First-principles data

r²SCAN gives the bcc W(110) / C2/m CuAl(010) junction (bottom-up sequence, lattice matching 19:2 (surface cells), largest strain 0.4%, in-plane rotation of close-packed rows 2° per successive crystal) (remark: this method missed its lab check; an idealized interface) a work of adhesion between the lower W and the upper CuAl of 3.80 J/m2.
r2SCAN+rVV10 predicts that the coincidence interface of Ru(0001) with O-terminated α-quartz SiO2(0001) (13:4 surface unit cells, twist angle 13.9°, in-plane strain in SiO₂ of -0.9% and -0.9%) (remark: the same calculation in r2SCAN missed its lab check; an idealized interface; the bare oxygen-rich face may have a lower form) has a W_adh of 4.75 J/m2.
r²SCAN predicts that the fcc Cu(111) / 4 atomic planes of CsCl-type NiAl(110) / fcc Cu(111) junction (films in order from the bottom, supercell of 16/8/16 surface cells, strained ≤ 3.3% to match, close-packed rows of each film at 10° then 10° to those of the film below, no misorientation between the two leads) (remark: this method missed its lab check; an idealized interface) has a work of adhesion Wad of the interface between NiAl and the top Cu layer of 2.73 J/m2.
vdW-DF-cx predicts that the C54 TiSi2(001) / one sheet of graphene / C54 TiSi2(001) junction (listed from the bottom up, matched at 1:4:1 surface cells, strained by up to 1.8%, each crystal's close-packed rows turned from the last one's by 29° then 29°, with a the shortest axis and c the longest, taking the sheet's zigzag rows) (remark: the same calculation in r2SCAN missed its lab check; an idealized interface) has a work of adhesion (between the graphene and the upper TiSi2) of 0.64 J/m².
vdW-DF-cx gives the fcc Ir(111) / one sheet of 2H-MoS2 / fcc Ir(111) junction (listed from the bottom up, matched at 4:3:4 surface cells, strained by up to 0.7%, each crystal's close-packed rows turned from the last one's by 30° then 30°, the two leads aligned, taking the sheet's zigzag rows) (remark: the same calculation in r2SCAN missed its lab check; an idealized interface) a work of adhesion (between the 2H-MoS2 and the upper Ir) of 1.53 J/m².
RPBE gives the contact between (111)-oriented fcc Cu and (110)-oriented CsCl-type OsAl (bottom-up sequence, lattice matching 12:5 (surface cells), largest strain 1.7%, in-plane rotation of close-packed rows 5° per successive crystal) (remark: the same calculation in r2SCAN missed its lab check; an idealized interface) a work of adhesion between the lower Cu and the upper OsAl of 2.73 J/m2.
r2SCAN+rVV10 predicts that the hcp Ru(0001) / one sheet of graphene / fcc Rh(111) junction (bottom first, surface-cell ratio 13:16:13, strained no more than 0.8%, each crystal rotated 14° then 14° from the previous one measured between close-packed rows, zigzag rows of the sheet) (remark: the same calculation in r2SCAN missed its lab check; an idealized interface; a layer is distorted or partly rebuilt; it has moments that may be an artifact) has a work of adhesion (between the lower Ru and the graphene) of 1.47 J/m² and a work of adhesion (between the graphene and the upper Rh) of 1.35 J/m².
r²SCAN gives the Ta-terminated rock-salt TaN(111) / CsCl-type NiAl(110) junction (bottom-up sequence, lattice matching 11:8 (surface cells), largest strain 1.8%, in-plane rotation of close-packed rows 8° per successive crystal) (remark: this method missed its lab check; an idealized interface) a work of adhesion (W_adh) between the lower TaN slab and the upper NiAl slab of 4.06 J/m2.